ωB97X-D3(BJ) predicts that gaseous Ni(NH2)2⁻ (doublet, anion of: diamidonickel) (remark: a structure keeps a stray imaginary mode) has a distance from the nickel centre to a ligand nitrogen atom of 1.842 Å and a N-Ni-N bond angle of 180 deg.
ωB97X-D3(BJ) predicts that gaseous Ni(NH2) (name: amidonickel) has a Ni–N separation of 1.764 Å.
PBE0-D3(BJ) predicts that gaseous Ni(nacnac)2 (nacnac: N,N'-dimethyl-2,4-pentanediiminato) has a r(Ni-N) between the central atom and the ligand of 1.960 Å, an IAO charge on the central Ni of 1.19 e and a QTAIM charge on the central Ni of 1.13 e.